DFT results

PBEsol on HSE06 geometries gives Ga on Hf's site next to a vacancy of O in HfZrO4 [Pc] (polar orthorhombic phase, Hf and Zr in alternate (001) planes, charge 0, spin 1/2, on the O site with 2 Hf and 1 Zr at a mean 2.11 Å, about C1 symmetry, nucleus: Zr with 6 O at 2.01 to 2.19 Å, 3.98 Å from the atom with the most spin) (remark: this charge is never the stable one; the isotropic part lacks core polarization) an axial ⁹¹Zr hyperfine coupling b (A∥ = a + 2b) of -3.36 MHz.
r2SCAN on HSE06 geometries predicts that a substitutional C impurity at the O site next to a substitutional Si impurity at the Zr site in baddeleyite (ZrO2) (charge -1, spin 1/2, on the O site with 4 Zr at a mean 2.21 Å, about C1 symmetry, nucleus: Zr with 6 O at 2.07 to 2.31 Å and 1 C at 2.57 Å, 2.57 Å from the atom with the most spin) (remark: this charge is never the stable one; the isotropic part lacks core polarization; in a test radical the isotropic part was over 25% off the all-electron value) has an axial ⁹¹Zr hyperfine coupling b (A∥ = a + 2b) of -2.15 MHz.